Computed values

Within DFT (r2SCAN), BaAg2F8 [I-4, No. 82] is found to have a largest clamped film e31f of 0.31 C/m² and a largest harvesting figure of 1.7 GPa.
Within DFT (r2SCAN), SrBi3CuS6 [Pmc21, No. 26] is found to have a largest clamped film e31f of 1.23 C/m².